Computed values

Formula	Symmetry	Functional	Remark	Result
LiNb8O14	Pbam	r2SCAN meta-GGA	the magnetic order is undecided	magnetization M 0.04 μB per atom
BiAsS3	Pnma	r2SCAN meta-GGA	-	E_f -0.25 eV per atom